Computed values

| Compound | System | Method | Remark | Result |
|---|---|---|---|---|
| amorphous gallium zinc oxide (1:1 Ga:Zn) with one O replaced by F | Ga–O bond distances of 1.88, 1.88 and 1.97 Å at this oxygen site before the defect is introduced | DFT-r2SCAN | a learned potential made the glass; not checked against measurements; one site in one model | transition level ε(1+/1-) measured down from the CBM -0.33 eV |
| gas-phase dissociative ionization e⁻ + VCl3(OEt) → VCl2(OEt) + Cl⁺ + 2 e⁻ | - | r2SCAN-D4//ωB97X-D3(BJ) | not checked against measurements | thermochemical threshold Eth(0 K) 16.60 eV |